AlGaAs2 (space group Pmc2_1) by PBE => theoretical bandgap energy 1.1 eV